HSE06@PBE gives MgSnO2 (P4/nmm) a computed band gap of 2.11 eV. PBEsol+D3 gives orthorhombic ordered Cd<sub>0.25</sub>Zn<sub>0.75</sub>S<sub>0.5</sub>Se<sub>0.5</sub> (No. 35) (+2.4% biaxial strain parallel to (100)) a computed min. direct gap of 1.150 eV. PBEsol gives an isolated sheet of germanium(II) sulfide (GeS) (remark: doubtful) a conduction-band effective mass of 0.17 mₑ. PBEsol gives TiHf2NbO8 (P2) a computed band gap of 0.00 eV. MACE-MPA-0 (machine-learned potential) gives orthorhombic ZrPtSi<sub>2</sub> (No. 31) a volume per atom of 15.7 Å3/atom. r2SCAN predicts that cubic gallium(III) antimonide has a unit-cell edge length a of 6.133 Å, a volumetric mass density of 5.513 g cm⁻³ and an average nearest-neighbor distance of 2.656 Å. In the lab, it shows a = 6.096 Å (zincblende, 298 K) and a density of 5.619 g/cm³ (single crystal, 293 K). PBEsol predicts that HfTa4C5 (R-3m) (-1% biaxial strain in the (0001) plane) has a unit-cell edge length a of 3.130 Å, a lattice parameter c of 38.98 Å, a volumetric mass density of 14.49 g cm⁻³, an average nearest-neighbor distance of 2.218 Å, a shortest bond length from C to its first coordination sphere of 2.210 Å and a longest center-to-vertex distance in the C coordination polyhedron of 2.269 Å. GFN1-xTB (tight binding) gives wurtzite Si<sub>0.5</sub>Ge<sub>0.5</sub> (+2.4% biaxial strain parallel to (11-20)) a strain energy per atom of 12.05 meV atom⁻¹ and a mean biaxial stress (tension positive) of 3.350 GPa.